Computed values

formula & symmetry & system & functional & maximum atomic displacement in the host lattice [Å] \\
\hline
AgZn5 & P-62m & neutral B interstitial, 36-atom cell & r2SCAN & 0.294 \\